LiGaSe2 (P3121)
functional: DFT-HSE06
calculated minimum direct energy gap: 2.84 eV
experimental value: LiGaSe2 (Pna21): band gap 3.57 eV

Li₂BeSnSe₄ (Pc, #7)
functional: DFT-HSE06
calculated minimum direct energy gap: 2.76 eV

scheelite-type PbWO₄ (I4₁/a, #88)
functional: DFT-PBE
calculated minimum direct energy gap: 3.49 eV
experimental value: band gap 3.9 eV (scheelite)

SrZnOSe (P6₃mc, #186)
functional: DFT-HSE06
calculated minimum direct energy gap: 3.26 eV

Li3Ni4F18 (R3)
functional: r2SCAN+U
calculated minimum direct energy gap: 0.82 eV

double perovskite LiLa₂NbO₆
functional: DFT-HSE06
calculated minimum direct energy gap: 5.17 eV

Sr₃InGeI₅ (P3m1, #156)
functional: DFT-HSE06
calculated minimum direct energy gap: 0.85 eV

Ag₂NbSbO₆ (Imma, #74)
functional: DFT-HSE06
calculated minimum direct energy gap: 2.86 eV